First-principles data

DFT (PBEsol) predicts that Cu_{Si} in zinc-blende SiC (defect charge -1, spin magnetic moment 2 μB) (remark: rough, as its electronic state depends on the k-points; sensitive to a small gap between the defect's levels) has a k_stretch(Cu–C) for the 3 nearest C atoms of 5.1 eV/Å² and a k_stretch(Cu–C) for the 4th nearest C of 5.5 eV/Å².